DFT results

Task: estimate the DFT-HSE06 result for a zinc atom occupying a silicon lattice site in 4H-SiC (4H polytype, charge -1, spin 1/2, on the hexagonal site of Si, about Cs symmetry, nucleus: C with 4 Si at 1.88 to 1.89 Å, 2.94 Å from the atom with the most spin).
Answer: ¹³C isotropic hyperfine parameter a_iso 9.99 MHz, dipolar ¹³C hyperfine coupling constant T (A∥ = a_iso + 2T) 4.01 MHz, net unpaired spin inside the atomic Voronoi polyhedron 0.036 electrons, l = 0 projected spin population in the atom's PAW sphere 0.002 electrons and atomic p spin population ρ_p (PAW sphere) 0.021 electrons